DFT results

Formula  System  Method  Remark  Result
the reaction SiH3N(CH3)2* → SiH2N(CH3)2* + H* on Ni/Si-terminated NiSi(111) precovered with 2.6 Si per nm²  1.16 nm² cell  r2SCAN+rVV10//rev-vdW-DF2  the same calculation in rev-vdW-DF2 missed its lab check on clean surfaces' barriers; the saddle is mainly another motion than the bond's breaking; the clean surface's value is doubtful; it binds differently on the clean surface  energy of the transition state less that on the clean surface, both relative to the gas 0.70 eV
isolated neutral Al–Sr atom pair  ΔE = E_pair − ΣE_atom, lowest electronic state identified  scalar-relativistic CCSD(T)  not checked against measurements  interaction energy (1.2 Å apart) 53.48 eV; interaction energy (1.3 Å apart) 37.33 eV; interaction energy (1.4 Å apart) 26.30 eV; interaction energy (1.5 Å apart) 18.83 eV; interaction energy (1.6 Å apart) 13.76 eV; interaction energy (1.8 Å apart) 7.757 eV
gaseous Sn(OH)(dmamp)  name: (1-dimethylamino-2-methyl-2-propoxo)(hydroxo)tin  binary-encounter-Bethe (BEB) theory on Hartree-Fock orbitals with an ωB97M-V threshold  not checked against measurements  total electron-impact ionization cross section at 10 eV 0.424 Å²; total electron-impact ionization cross section at 12 eV 1.08 Å²; total electron-impact ionization cross section at 15 eV 2.96 Å²; total electron-impact ionization cross section at 20 eV 7.90 Å²; total electron-impact ionization cross section at 30 eV 15.7 Å²; total electron-impact ionization cross section at 50 eV 22.4 Å²
AlN(101̄0) slab whose top Al atoms each carry one NH₂ and whose top N atoms each carry one H  reaction N-AlMeCl* + H → N-AlCl(CH2)* + H2 (hydrogen abstraction by a radical; following N-H* + AlMe2Cl → N-AlMeCl* + CH4; the grafted Al is bonded to one N and one NH2 of the surface), calculated in a cell of 0.93 square nanometers  HSE06-D3(BJ)//r2SCAN+rVV10  -  theoretical gap of the thin slab with its surface states (before the step) 4.94 eV; highest occupied level of the slab (before the step, relative to vacuum) -6.44 eV; lowest unoccupied level of the slab (before the step, relative to vacuum) -1.50 eV; theoretical gap of the thin slab with its surface states (at the transition state) 3.09 eV; theoretical gap of the thin slab with its surface states (after the step, with any gaseous product gone) 3.56 eV; highest occupied level of the slab (after the step, with any gaseous product gone, relative to vacuum) -6.01 eV
an isolated pair of neutral Y and Sn atoms  lowest electronic state found, head-on collision, by centre-of-mass energy  scalar-relativistic Hartree-Fock  not checked against measurements  distance of closest approach (at 1000 eV) 0.697 Å; distance of closest approach (at 3000 eV) 0.4906 Å
atomic N on the Al/Sc-terminated Al3Sc(111) surface  1.1 N atoms/nm², most stable site  r2SCAN+rVV10 on rescaled rev-vdW-DF2 geometries  the same calculation in rev-vdW-DF2 missed its lab check on pure metals  adsorption energy (N taken from gaseous NH3 minus 3/2 H2, negative if exothermic) -0.37 eV
In-site Mg in free-standing InSe single layer  -  HSE  not checked against measurements  formation energy when neutral (from hcp Mg and solid In) 0.00 eV
amorphous In-Ga-Zn oxide (In:Ga:Zn = 1:3:2)  Zn atom (bonded to 4 O; 3.35 Å from the defect) at interstitial H (charge -1; as a hydroxyl; nearest metals Zn at 2.6 Å, In at 2.6 Å, In at 2.7 Å, Ga at 3.0 Å and Ga at 3.1 Å)  HSE06 on r2SCAN geometries  such values missed their lab check; a learned potential made the glass; metals trap two of the electrons, and in HSE06 such forms are almost never as stable as charge +1  quadrupole coupling C_Q of ⁶⁷Zn 25.5 MHz
c-boron nitride  Ga substituting for B, electrically neutral  PBEsol (partly with r2SCAN force constants) + T-matrix and Boltzmann transport  the same calculation in r2SCAN missed its lab check  threshold defect concentration (lowering the lattice thermal conductivity at 300 K by 10%) 2.9e+18 cm⁻³; threshold defect concentration (lowering the lattice thermal conductivity at 300 K by 50%) 6.2e+19 cm⁻³
gas-phase reaction WF4(OH)2 → WF4(OH) + OH  -  r2SCAN-D4//PBE0-D3(BJ)  not checked against measurements  bond dissociation enthalpy at 298 K 394.0 kJ/mol
3C polytype of SiC (F-43m) with arsenic substituting for 3.7% of the carbon at a dopant density of 1.8×10²¹ cm⁻³  non-SOC calculation, ordered array of neutral impurities, host at its undoped r2SCAN lattice constants  TASK on r2SCAN geometries  not checked against measurements  Fermi level above the conduction band edge (undoped host with as many electrons in jellium) 0.766 eV
InGaZnO₄ in a low-density amorphous state at 5.53 g/cm³  O atom (bonded to 1 In and 2 Ga; 3.63 Å from the defect) at an O vacancy holding two H (charge +2; as one H on metal and a hydroxyl; the missing O was bonded to 2 In and 2 Zn; nearest metals In at 1.9 Å, In at 2.1 Å, Zn at 2.4 Å, Zn at 3.1 Å and Ga at 3.6 Å)  HSE06 on r2SCAN geometries  such values missed their lab check; a learned potential made the glass  quadrupole coupling C_Q of ¹⁷O 5.97 MHz
bare Cu(111)  ordered monolayer of the carboxylic acid C13H23F3O2 (R-COOH → RCOO* + ½ H2, R = 12,12,12-trifluorododecyl), 3.64 molecules per nm², 1 per cell  r2SCAN+rVV10 on rev-vdW-DF2 geometries  this kind of calculation missed its lab check; such changes were mostly too negative  change in work function on coating -0.22 eV
indium gallium oxide (amorphous, 1 In per 1 Ga)  O atom (bonded to 2 In and 1 Ga; 3.43 Å from the defect) at an O vacancy (charge +2; the missing O was bonded to 4 In; nearest metals In at 2.1 Å, In at 2.2 Å, In at 2.5 Å, In at 2.7 Å and Ga at 3.7 Å)  LAK on r2SCAN geometries  such values missed their lab check; a learned potential made the glass  quadrupole coupling C_Q of ¹⁷O 4.35 MHz
iPrOH adsorbed on hydroxylated hexagonal La2O3(0001), with 10.0 OH per nm²  coverage 0.83 per nm², intact  r2SCAN+rVV10  one of several forms of this termination; the surface is metastable, as it has a lower form  shortest bond from adsorbate O to surface La 2.74 Å; shortest hydrogen bond (O-H···O, from the adsorbate's H to the acceptor) 1.42 Å; largest change in O-H bond length on adsorption 0.102 Å
gaseous AlMe2(dmae)  name: (2-dimethylaminoethoxo)dimethylaluminium  ωB97X-D3(BJ)  -  zero-point energy 5.962 eV